Simulation summary

Sr2AlTaO6 (No. 12), Mg-on-Al substitution, 1/4 substitution by PBEsol → substitutional energy 3.4 eV
VO2 (No. 141) by LDA → computed band-gap energy 0.0 eV; vs measured: VO2 (monoclinic M1, P21/c): band gap = 0.7 eV (approximate, insulating phase below 68 C)